Simulation summary

cubic calcium fluoride, Ca-site Ba by r2SCAN -> QTAIM charge of the Ba atom with the defect in the 0 charge state 1.68 e, QTAIM charge of the Ba atom with the defect in the -1 charge state 1.24 e
wurtzite cadmium sulphide, Cd-site Ba by r2SCAN+rVV10 -> QTAIM charge of the Ba atom with the defect in the 0 charge state 1.47 e